Simulation summary

According to harmonic transition-state theory on optB88-vdW//rev-vdW-DF2, the surface reaction CH₃OH_ads → CH₂OH_ads + H_ads on Ru(0001) with 2.0 × 10¹⁴ cm⁻² of preadsorbed CH₂CHCHCH₂ (surface cell area 1.02 nm²) (remark: the same calculation in rev-vdW-DF2 missed its lab check on clean surfaces' barriers) has a lg(k_fwd/s⁻¹) at 200 °C of 5.5, a lg(k_fwd/s⁻¹) at 300 °C of 6.6, a lg(k_fwd/s⁻¹) at 400 °C of 7.5 and a log10 k_b (s⁻¹ per site, unit coverages) at 300 °C of 5.4.
According to r2SCAN+rVV10, the band of the bend of OH bonded to Al and Hf (the higher in wavenumber of 2 such; one mode per cell) at the reacting site after the step O-H* + Hf(NMe2)4 → O-Hf(NMe2)3* + HNMe2 on saturated AlN(101̄0) with one Al–OH bond per topmost Al and one N–H bond per topmost N (cell area 0.9 nm²) (remark: not checked against measurements; noisy force constants; the product may have lower forms) has an IR intensity per cell with the field normal to the surface of 44 km/mol.
At the PBE0-D3(BJ) on r2SCAN+rVV10 geometries level, the reaction Ge-Ge + HCl → Ge-Cl + H-Ge of one molecule with one Ge-Ge bond in amorphous GeSe network (one selected 2.58 Å bond with a low TS, the attacked Ge bonded to 3 Se and 1 Ge, the leaving Ge bonded to 1 Se and 2 Ge at 93° and 97° to the bond) (remark: a learned potential made the glass; the attacked bond doesn't fully break) shows a calculated transition-state band gap at Γ of 1.94 eV and a calculated band gap E_g of the simulation cell (Γ point, product) of 2.01 eV.
According to r2SCAN, N at the Σ3 (111)[11̄0] STGB of W (bcc) (number of solute atoms per unit GB area = 1.44 nm⁻²) (remark: this method missed its lab check) has an E_seg at the most stable site (reference: most stable site in bulk W, negative = bound) of -3.28 eV.
At the RPBE//r2SCAN+rVV10 level, the etch step (*O)2Si(OH)2 + H2O(g) → (*O)Si(OH)3 + *OH (H2O breaking the Si-O back bond, with a neighbouring group of the surface as the proton's relay; once the site has reacted with 1 H2O) on (101̄0) face of α-quartz SiO₂ carrying 7.6 vicinal silanol groups per nm² (1.31 nm² surface cell) (remark: r2SCAN+rVV10 missed its lab check on barriers; a higher saddle may lie on the way) shows an activation barrier relative to the adsorbed reactants of 1.88 eV, a transition-state energy relative to the separated reactants of 1.55 eV and a back-reaction barrier of 1.23 eV.
According to RPBE on r2SCAN+rVV10 geometries, a shorted capacitor of wurtzite Al0.67Sc0.33N (0001) between Ti-ended TiN(111) electrodes (8 cation planes thick, ordered alloy with zigzag chains of the rarer cation, rock-salt TiN strained to fit the film, single domain, with 1/3 F added for each outermost cation at its top interface, polarized away from the top interface) (remark: not checked against measurements; the electrode is strained by up to 5.6%; an interface reacted; includes any change in the interface's reconstruction) has an energy change from the stoichiometric interface (relative to F2 at 0 K, uncorrected) of -2.58 eV per F added.
At the r2SCAN+rVV10 on rescaled rev-vdW-DF2 geometries level, atomic Si at the stepped Mo(321) surface (most favorable site, 1.8 Si atoms nm⁻²) (remark: the same calculation in rev-vdW-DF2 missed its lab check on pure metals) shows a ΔE_ads(Si) with respect to solid Si, exothermic negative of -1.67 eV.
At the r2SCAN+rVV10 level, Si₂Cl₆ over fluorinated rutile SnO₂(110) bearing F at 4.7 nm⁻² in terminal and 4.7 nm⁻² in bridging sites (coverage 0.78 per nm², reacted: split into SiCl4 (unbound) and SiF2Cl2 (with F2 from the surface, unbound), 1 Si-Si and 1 Si-Cl bonds opened and 1 Si-Cl bond formed) (remark: not checked against measurements; electrons probably enter the slab's conduction band, so it's sensitive to the cell and method; depends on the slab's thickness; other products may be lower) shows a ΔE_ads, reactive, from the gas phase (exothermic < 0) of -2.26 eV.
According to rev-vdW-DF2//r2SCAN+rVV10, the reaction SrBr* + F* + SiBr4(g) → SrBr2* + SiFBr3(g) at a top Sr atom (originally bonded to 7 F) on SrF2(111) (1.29 nm² cell) (remark: not checked against measurements; a state may be metastable) has a ΔE_uptake of the ligand of -0.54 eV.
According to r2SCAN+rVV10 on rescaled r2SCAN geometries, diffusion of interstitial S in Ni₂Si (dinickel silicide) in Pnma (remark: not checked against measurements; the small cell strains the interstitial, raising its energy; the small cell strains the saddle, raising its energy; an unconverged hop may be higher) has an E_m (3D diffusion, without ZPE) of 0.58 eV and a ZPE-corrected 3D migration barrier (ZPE from r2SCAN) of 0.57 eV.
According to r2SCAN+rVV10, a vacant O site near the amorphous HfO₂/monolayer WS₂ interface (a-HfO₂ side, 5.1 Å from interface 2, site with 3 Hf nearest neighbors) (remark: one site in one model; shallow levels aren't counted; the defect moves or rebonds away from this site; a lower structure may be missing) has an energetically favored charge state across the whole bandgap of monolayer (ML) WS₂ of 2 e.
At the PBEsol level, ZnO in the NaCl (B1) structure containing 16.7% lithium and 16.7% aluminum on the metal sites (zero external stress, random alloy modelled by one Zn₃₂Li₈Al₈O₄₈ SQS) (remark: the same calculation in r2SCAN+rVV10 missed its lab check) shows a relative energy (wurtzite phase = 0) of 70.2 meV per formula unit.